Simulation summary

* O6SW (space group P4/mmm, tetragonal): DFT (PBE) density of states N(E) averaged over approximately E_F ± 0.2 eV 0.481 states/eV per atom
* GaAl5As6 (gallium aluminum arsenide) (space group Pm, monoclinic): DFT (PBEsol) D_calc 3.953 g/cm³, ⟨d_NN⟩ 2.458 Å, lattice parameter a 6.952 Å, b 4.020 Å, c-axis lattice parameter 9.834 Å, β angle of the conventional unit cell 90.05 degrees